MoFeSi (F-43m, no. 216), at 300 K by r2SCAN => lattice thermal conductivity 39 W/m-K, phonon thermal conductivity of the isotopically pure crystal 44 W/m-K, lattice thermal conductivity κ_L for 100 nm grains 21 W/m-K, lattice thermal diffusivity α_L 15 mm²/s, ρc_v 2.55 MJ/(m³ K), anharmonic phonon linewidth as a percentage of phonon frequency (weighted by heat capacity) 0.35
BaCr2O4 (Pmmn), at 300 K by r2SCAN+U => median mean free path of heat-carrying phonons 25 nm, median speed of heat-carrying phonons 3.7 km/s, median τ of heat-carrying phonons 6.0 ps
Li3GaSiO5 (Pna21, no. 33) by r2SCAN => high-frequency dielectric constant 2.77, lattice contribution to the static dielectric constant 3.47, n 1.66, optical birefringence 0.029, below-gap reflectance 0.062, electronic polarizability volume 8.96 Å³ per formula unit
Tl3VF6 (R-3m) by HSE06 => high-frequency dielectric constant 2.91, n 1.71, optical birefringence 0.045, below-gap reflectance 0.068, electronic polarizability volume 18.0 Å³ per formula unit